{"compound": "BCaErO₄", "space_group": "Pnma", "method": "r²SCAN", "m_e* [m_0]": 0.57}
{"compound": "Ca₃Sn₇Zn₂", "space_group": "P2/m", "method": "r²SCAN", "N(E_F) with SOC [per eV per atom]": 0.35}